{"compound": "trigonal ordered Ge0.25Si0.75O2", "space_group": "P321", "system": "ordered P321 structure with 12% unlike-atom pairs", "method": "DFT-r2SCAN", "total energy with respect to the P3-ordered phase [meV per atom]": -4.415}
{"compound": "trigonal TiZrSi2O8", "space_group": "P321", "system": "ordered P321 structure with 100% unlike-atom pairs", "method": "MACE-MPA-0 (machine-learned potential)", "total energy with respect to the P3-ordered phase [meV per atom]": -0.350}